Simulation summary

formula, symmetry, case, method, computed band gap [eV]
Sr2AlGeP, P21/m, "(010) surface, 8.5 Å film", HISS, 0.7
intermetallic Y3Ir2AgIn3, "P-62m, #189", -, MS0, 0.0
intermetallic TiNi2, "P63/mmc, #194", -, HSE03, 0.0
Tl2RuCl2Br4, C2/m, "(001) surface, 11.7 Å film", HISS, 2.0
Sr2NiH5, I4mm, "(100) surface, 5.2 Å film", HSE06, 0.0
intermetallic FePd2Au, "P4/mmm, #123", -, PBEsol+SOC, 0.0
intermetallic Ta6Mo5Co (001) surface, "Immm, #71", 6.7 Å film, HSE06, 0.0
ordered Mg0.5Zn0.5GaAlO4, "Imm2, #44", -, B3PW91, 5.6
Y6GeTe3Se2, C2/m, "(010) surface, 18.6 Å film", HSE12s, 0.0
Li2AlBSe4, "C2, #5", -, r2SCAN, 3.0
Pt2Ni8Ga, C2/m, -, HSE06, 0.0
ordered BaLaSb0.75As0.25, "Amm2, #38", -, HSEsol, 0.0
CuGa2Te4 (copper gallium telluride), "I-42m, #121", "(101) facet, 15.5 Å film", PBEsol, 0.0
Y2CI2, "R-3m, #166", "ultrathin sheet, 2 layers", HSE06+D3, 1.2
InBiS (indium bismuth sulfide), "C2/m, #12", -, vdW-DF-cx, 0.6
HfZr3NbN5, I4mm, "(110) surface, 6.8 Å film", optPBE-vdW, 0.0